{"compound": "monoclinic Ga2O3", "system": "nitrogen–tin complex (N_O–Sn_Ga), charge +1, spin 1/2, on the Ga site with 6 O at a mean 2.00 Å and the O site with 3 Ga at a mean 1.87 Å, about Cs symmetry, nucleus: O with 3 Ga at 1.82 to 1.95 Å, 2.93 Å from the atom with the most spin, mean of 2 alike", "method": "DD-PBE0 on HSE06 geometries", "isotropic hyperfine parameter a for ¹⁷O [MHz]": -1.26, "anisotropic part b of the ¹⁷O hyperfine interaction (A∥ = a_iso + 2b) [MHz]": -2.34, "¹⁷O quadrupolar coupling constant C_Q [MHz]": 5.24, "local spin population from Voronoi analysis [electrons]": 0.011}
{"compound": "reaction Mo(PF3)6* → Mo(PF3)5* + PF3* on Si-terminated tetragonal MoSi2(112) precovered with 1.8 PF3 per nm²", "system": "1.65 nm² cell", "method": "optB88-vdW//rev-vdW-DF2", "remark": "the same calculation in rev-vdW-DF2 missed its lab check on clean surfaces' barriers; counts from the reactant's rearranged layer", "apparent activation barrier, referenced to the gas-phase reactant [eV]": 0.16, "ΔE_TS relative to the clean surface (gas-phase reference for both) [eV]": -0.35}
{"compound": "clean (1-102) face of Al2O3 in the alpha phase", "system": "surface Al atom (bonded to 5 O, and to Cl of the adsorbate; level with the adsorbate-free surface's top heavy atom) beside reacted SiMe3Cl (split into C3H9Si (on O) and Cl (on Al)), coverage 0.82 per nm²", "method": "PBEsol ΔSCF on r²SCAN+rVV10 geometries", "remark": "its lab check passed, but had no case like this; its calibration, in a metal, may not carry over; other products may be lower", "Al 2p3/2 core ionization energy (relative to the vacuum level of the surface with no adsorbate, calibrated using one experimental peak) [eV]": 78.89}
{"compound": "Ru substituting for Si at the coincidence interface of C54 TiSi2(001) with Ti-terminated TiN(111)", "system": "one solute atom per 1.38 nm², matched at 7:19 surface cells, rotated by 4.2°, TiN strained by -3.1% and -3.6%, with a the shortest axis and c the longest", "method": "PBEsol", "remark": "the same calculation in r2SCAN missed its lab check; an idealized interface, with no sites tried inside the TiN; may depend strongly on the coverage; the host has moments that may be an artifact; the interface was relaxed in a higher electronic state; the conductor would break within itself first", "effect of solute on work of separation, per solute atom, Rice-Wang (positive = cohesion-enhancing, negative = embrittling), TiN-side fracture surface carrying the solute [eV]": 1.61}
{"compound": "amorphous In-Ga oxide (In:Ga = 3:1)", "system": "In atom (neighbours O at 2.07, 2.11, 2.12 and 2.14 Å; H at 1.88 Å; nearest metal Ga at 3.04 Å; 1.88 Å from the defect) at an O vacancy holding one H (charge +1; as H on metal; the missing O was bonded to 4 In; nearest metals In at 2.0 Å, In at 2.2 Å, In at 2.4 Å, In at 2.6 Å and In at 3.3 Å)", "method": "HSE06 ΔSCF on r²SCAN geometries", "remark": "not checked against measurements; a learned potential made the glass; without the cell's charged background, about 0.2 eV higher per unit of positive charge", "In 3d chemical shift in binding energy, referenced to the average of all In sites in the defect-free film [eV]": 0.07}
{"compound": "interstitial H in amorphous In-Ga-Mg-O with an In:Ga:Mg atomic ratio of 1:1:1", "system": "154-atom sample no. 2", "method": "HISS", "remark": "a learned potential made the glass; not checked against measurements", "(+1/-1) transition level below the conduction band minimum (most stable site for each charge state, hydride only for charge -1) [eV]": -0.16, "+1/-1 transition level depth below the conduction band edge, from the global-minimum site of each charge state [eV]": 0.11}
{"compound": "the reaction H2* → 2 H* on Si-terminated tetragonal WSi2(112) precovered with 8.0 Cl per nm²", "system": "1.24 nm² cell", "method": "RPBE//rev-vdW-DF2", "remark": "the layer has a lower arrangement that the search missed; the surface itself rearranges; may include a further rebuilding of the surface; the saddle is mainly another motion than the bond's breaking; it binds differently on the clean surface", "ΔE_TS relative to the clean surface (gas-phase reference for both) [eV]": 0.27}
{"compound": "protonolysis reaction SnCl3I(g) + HI(g) → SnCl2I2(g) + HCl(g)", "method": "ωB97X-D3(BJ)", "molar reaction entropy Δ_rS at T = 298 K and p = 1 bar [J/(mol K)]": -1.1, "zero-point energy correction to the reaction enthalpy [kJ/mol]": 2.1}
{"compound": "the reaction SiH3N(CH3)2* → N(CH3)2* + SiH3* on Si-terminated NbSi2(10-12) precovered with 5.2 I per nm²", "system": "1.53 nm² cell", "method": "rev-vdW-DF2", "remark": "this method missed its lab check on clean surfaces' barriers; an adsorbed state may be short-lived; the layer rearranges into a higher form than its reference, and a lower one may exist; further bonds break past the saddle", "forward barrier E_a,fwd, referenced to the adsorbed reactant [eV]": 1.42}
{"compound": "3C-SiC", "space_group": "F-43m", "system": "As migration by the vacancy mechanism, path: the lowest for long-range travel, on Si's site, paired with a vacancy of Si, charge 0", "method": "r2SCAN", "remark": "not checked against measurements", "activation barrier for hopping [eV]": 4.36}
{"compound": "gaseous Ti(NHtBu)(OMe)3⁺", "system": "doublet, cation of: (tert-butylamido)trimethoxotitanium", "method": "ωB97X-D3(BJ)", "Hirshfeld charge of the titanium atom [e]": 0.69, "Hirshfeld charge on the t-butylamido ligand [e]": 0.47, "Hirshfeld q(OMe) per ligand [e]": -0.05, "integrated spin density on the Ti atom (Hirshfeld partitioning)": 0.01, "Hirshfeld spin population on the t-BuNH ligand": 0.94, "Hirshfeld spin on each OCH3 ligand": 0.02}
{"compound": "a-Si:H supercell of composition H12Si108 (hydrogen atomic fraction 10%)", "system": "reaction Si-H + HBr → Si-Br + H2 of one molecule with one Si-H bond, at one 1.49 Å bond picked for a low transition state, with the attacked Si bonded to H at 1.49, Si at 2.32, Si at 2.32 and Si at 2.35 Å, and the leaving H to 1 Si, in the product", "method": "r²SCAN+rVV10", "remark": "a learned potential made the glass", "Bader effective charge of the Si being attacked [e]": 0.18, "atoms-in-molecules (AIM) net charge of the molecule's bromine [e]": -0.64}
{"compound": "reaction Rh(acac)3* → Rh(acac)2* + acac* on Rh(211) precovered with 0.6 CH3 per nm²", "system": "1.78 nm² cell, acac: acetylacetonate", "method": "harmonic transition-state theory on r²SCAN+rVV10//rev-vdW-DF2", "remark": "the same calculation in rev-vdW-DF2 missed its lab check on clean surfaces' barriers; the energy of spin polarization is rev-vdW-DF2's; any barrier to entering the layer is left out; DFT didn't follow the whole path; the slab's lower magnetic state isn't used; may be too fast, as any rise to the separated fragments isn't counted", "log10(reaction probability per collision from the gas) at 300 °C, site blocking by the layer ignored": 0.0}
{"compound": "diffusion of the pair of substitutional Zn and a vacancy on Al sites along the Σ5 (210)[001] symmetric tilt grain boundary in L12 Al3Sc", "method": "PBEsol", "remark": "not checked against measurements", "migration barrier E_m, [001] direction [eV]": 0.68, "migration barrier E_m, [1-20] direction [eV]": 0.68, "lowest activation energy for migration along the boundary minus that in the bulk [eV]": -0.35, "migration barrier in the easiest direction minus the bulk's, plus the segregation energy [eV]": -1.56}
{"compound": "Ti_Al substitutional defect at the 180° DW on (10-10) in wz-AlN", "system": "the zigzag inversion boundary IDB*, charge +1, one defect per 185 Å² of wall, wall moving held flat", "method": "LDA on r²SCAN+rVV10 geometries", "remark": "not checked against measurements", "domain-wall propagation barrier in the absence of the defect, at equal wall area [eV]": 5.791}
{"compound": "rock-salt MgO:Al,Li with 1 Al_Mg and 1 Li_Mg in 16 formula units", "system": "lowest arrangement found, stress-free, space group I4/mmm, pseudocubic axes a ≤ b ≤ c", "method": "r²SCAN+rVV10", "remark": "this method missed its lab check", "wavenumber of the soft transverse optical phonon polarised along a [cm^-1]": 384, "frequency of the b-polarised soft phonon [cm^-1]": 384, "c-axis soft-mode frequency [cm^-1]": 229, "soft-mode dielectric strength normalised to the sum over all polar phonons (E ∥ a)": 0.26, "fraction of the b-axis ionic permittivity due to the soft mode": 0.26, "soft-mode fraction of the ionic dielectric constant along c": 0.17}
{"compound": "amorphous indium-zinc oxide (1:5 In:Zn)", "system": "In atom (bonded to 5 O; to 6 O without the defect; 2.45 Å from the defect) at an O vacancy holding two H (charge 0; as two H on metals; the missing O was bonded to 2 In and 2 Zn; nearest metals Zn at 1.9 Å, In at 2.2 Å, In at 2.5 Å, Zn at 2.7 Å and Zn at 3.6 Å)", "method": "r2SCAN", "remark": "such values missed their lab check, which had only other elements; a learned potential made the glass", "indium-115 quadrupolar coupling C_Q [MHz]": -319, "quadrupolar asymmetry": 0.66}
{"compound": "bare (010) surface of NiSi (space group Pnma, b < a and b < c)", "system": "surface Ni atom (bonded to 4 Si, and to N and Ta of the adsorbate; 0.4 Å above the adsorbate-free surface's top heavy atom) beside reacted Ta(NMe2)5 (split into C8H24N4Ta (on Ni and Si) and C2H6N (on Ni and Si)), coverage 0.44 per nm²", "method": "r²SCAN ΔSCF on r²SCAN+rVV10 geometries", "remark": "its lab check passed, but had no case like this; the thin slab distorts; the surface is metastable, as it has a lower form; other products may be lower", "E_B(Ni 2p3/2) − E_B(substrate Ni 2p3/2) [eV]": -0.56, "initial-state component of the Ni 2p3/2 binding energy shift with respect to the substrate line [eV]": -0.47, "Ni 2p3/2 final-state shift vs. the substrate line [eV]": -0.09}
{"compound": "AlN(0001) with OH (θ = 3/4) and H2O (θ = 1/4) coadsorbed on separate top-layer Al atoms", "system": "Cl atom (bonded to Al; accepting an H bond from O; one of 3 alike) of intact adsorbed AlCl3, coverage 1.00 per nm²", "method": "r²SCAN ΔSCF on r²SCAN+rVV10 geometries", "remark": "its lab check passed, but had no case like this; the slab has an unscreened polarization field; the surface is metastable, as it has a lower form; the slab's own field lowers the top's lines by roughly 0.55 eV against the substrate's; a bond of the surface opens", "Cl 2p3/2 core ionization energy (relative to the vacuum level of the surface with no adsorbate, calibrated using one experimental peak) [eV]": 202.63}
{"compound": "reaction Ru(acac)2(CO)2* → Ru(acac)2(CO)* + CO* on Ru(10-11)", "system": "acac: acetylacetonate", "method": "rev-vdW-DF2", "remark": "this method puts whole depositions too far uphill", "reaction energy with each species adsorbed separately [eV]": -0.97}
{"compound": "single Pt atom adsorbed on Au(111) at a biaxial strain of −1.5%", "method": "r²SCAN+rVV10", "minimum adatom–Au distance at the TS of the lowest-barrier hop [Å]": 2.57, "transition-state height above the clean surface's topmost atom, for the lowest-barrier hop [Å]": 1.87, "Bader charge at the transition state for the most favourable hop [e]": -0.15, "magnitude of the adatom's Hirshfeld magnetic moment (spin only) at the easiest hop's transition state [Bohr magnetons]": 0.00}
{"compound": "reactant complex (RC) of the protolysis WOCl3F(g) + HF(g) → WOCl2F2(g) + HCl(g)", "system": "singlet", "method": "PW6B95-D3(BJ)//ωB97X-D3(BJ)", "remark": "not checked against measurements", "298 K enthalpy referenced to the isolated reactants [kJ/mol]": -28.5}
{"compound": "monoclinic HfO2", "system": "calcium–sulfur complex (Ca_Hf–S_O), charge -1, spin 1/2, on the O site with 3 Hf at a mean 2.08 Å, about C1 symmetry, nucleus: O with 3 Hf at 2.08 to 2.15 Å, 2.57 Å from the atom with the most spin", "method": "PBEsol on HSE06 geometries", "remark": "this charge is never the stable one; the sign means little, as η is near 1", "¹⁷O quadrupolar coupling constant C_Q [MHz]": -1.13}
{"compound": "amorphous In-Ga-Zn oxide (In:Ga:Zn = 5:1:3)", "system": "In atom (bonded to 4 O at 2.00 to 2.13 Å), defect-free, quenched sample 5", "method": "r²SCAN with semicore states", "remark": "such values missed their lab check, which had only other elements; a learned potential made the glass", "indium-115 quadrupolar coupling C_Q [MHz]": 213}